1. 0.25 ML O(hcp)/Ru(0001)-(2×2), C atom (bonded to 2 H, C and Al; one of 3 alike) of intact adsorbed AlEt3, coverage 0.99 per nm²: PBEsol ΔSCF on r2SCAN+rVV10 geometries (remark: not checked against measurements) core-level C 1s binding-energy shift (relative to C bonded to 2 H, C and Al in gaseous AlEt3, after adding the adsorbate-free surface's work function) -1.23 eV
2. H impurity in the Σ5 (001) twist GB of fcc Rh, one solute atom per 0.72 nm²: DFT-PBEsol (remark: only its sign in r2SCAN was checked against measurements) effect of solute on work of separation, per solute atom, Rice-Wang (positive = cohesion-enhancing, negative = embrittling), ground-state solute site on either fracture surface -0.51 eV
3. bare monoclinic HfO2(001), ordered monolayer of the amine C8H19N (R-NH2 → RNH2*, R = octyl), 2.53 molecules per nm², 2 per cell: rev-vdW-DF2 (remark: this kind of calculation missed its lab check; such changes were mostly too negative; includes a rearrangement of the surface) ΔΦ (vacuum level shift, no band bending) -1.81 eV
4. gas-phase dissociative ionization e⁻ + Hf(tBu)(OMe)3 → Hf(tBu)(OMe)2⁺ + OCH3 + 2 e⁻: B2GP-PLYP-D3(BJ)//ωB97X-D3(BJ) (remark: not checked against measurements) thermochemical onset at 0 K 10.86 eV